Calculated properties

Formula	Symmetry	Functional	Hydrostatic pressure coefficient of the energy gap [meV/GPa]	Calculated V(dE_g/dV) [eV]	Calculated aV (lowest direct gap) [eV]	Bulk modulus (K) [GPa]
RbAgSb2S4	C2/c	r2SCAN+rVV10	-81.1	1.62	1.60	20.0
MgSc2F8	C2/m	r2SCAN	4.9	-0.36	0.08	73.2